First-principles data

Formula & Case & Functional & Remark & Al 2p3/2 BE shift from the substrate signal [eV] & Al 2p3/2 CLS in the initial-state approximation, relative to the substrate peak [eV] & Final-state contribution to the Al 2p3/2 core-level shift relative to the substrate peak [eV] \\
\hline
amorphous Al$_{2}$O$_{3}$ with a surface OH density of 7.2 nm⁻² & surface Al atom (bonded to 5 O, and to S of the adsorbate; 2.0 Å below the adsorbate-free surface's top heavy atom) beside intact adsorbed HexSH, coverage 0.45 per nm² & r2SCAN ΔSCF on r2SCAN+rVV10 geometries & its lab check passed, but had no case like this; one small patch, and a learned potential made the glass; the surface is metastable, as it has a lower form & 0.55 & 0.58 & -0.03 \\